Computed values

tetragonal ordered Hf$_{0.5}$Ti$_{0.5}$O$_{2}$ (P$\bar{4}$2$_{1}$m), uniaxial ε_[100] = +1%, ε$_{⊥}$ = 0
functional: r2SCAN
remark: doubtful
electron effective mass m*: 3.35 m_e

B1 zinc monoxide, ε$_{biax}$ = +2% in the (111) plane, all other strains zero
functional: PBE0@PBE
theoretical VBM–CBM gap: 2.92 eV
experiment: unstrained ZnO (P63mc): band gap = 3.35 eV (300 K)

tetragonal SrCu$_{2}$O$_{2}$ (I4$_{1}$/amd), +2% (001) biaxial strain
functional: LDA
V/N: 14.2 Å^3/atom

Lu3Ni2Ge2 (Pbcm)
functional: PBE
formation energy per atom: -0.73 eV/atom